Computed values

With r2SCAN + T-matrix and Boltzmann transport, we obtain for molybdenum incorporated on the carbon sublattice (Mo_{C}) in 4H-carborundum (polytype 4H, h site, charge q = +2, relaxed off-site into a configuration resembling Mo_i–V_C, free-carrier scattering omitted, directional average) (remark: this method missed its lab check on dopants that give free carriers; the defect's scattering is probably a little low; rough, as it's largely extrapolated to long waves) a lattice thermal conductivity at 300 K (1e21 defects/cm³) of 42.0 W/(m K).